Computed values

When AuFeF6 [P-1] is calculated with rev-vdW-DF2, the near-Fermi-level density of states (DOS, window half-width ≈ 0.4 eV) is 0.346 states/eV per atom, the spin polarization P close to the Fermi level is -11.71 % and the largest local magnetic moment (spin contribution) is 3.443 μB.
We ran DFT-PBEsol on neutral gold on the silver site (Au_Ag) in Au2Ag [Pnma] (24-atom supercell) and found that its near-Fermi-level density of states (DOS, window half-width ≈ 0.4 eV) is 0.264 states/eV per atom.